Computed values

formula	space group	system	functional	remark	WF [eV]
Mn₃PtS₈	R3̄m	isolated sheet, 2 layers thick	LDA	-	5.99
Zr₂CoGe₂ (010)	C2/m	thickness t = 7.9 Å	HSE06	-	4.26
Pt₅AgZn₆ (010)	Cmmm	thickness t = 6.0 Å	PBEsol	doubtful	4.85
BaInGe (112̄0)	P3m1	thickness t = 6.8 Å	HSE06	doubtful	3.13
Ti₂RhSi₂ (100)	C2/m	thickness t = 8.6 Å	LDA	-	4.09
HfSHBr	-	In-on-Hf substitution in a sheet, substitution level 1/9	TASK	doubtful	6.75
HfTiN₂ (112̄0)	R3̄m	thickness t = 7.7 Å	r²SCAN	-	3.07
W₇Ag (010)	Cmmm	thickness t = 11.1 Å	r²SCAN+rVV10+SOC	-	4.89